- 6H-SiC in P63mc, started as P63mc (form 2): Vashishta (force field) total energy with respect to the P63mc structure (form 1) 2.37 meV atom⁻¹